Within HSE06+D3, CO2 phase I is found to have a computed bandgap of 8.56 eV.

Pt5SnSb (#123) was studied in SCAN, where its computed bandgap equals 0.00 eV.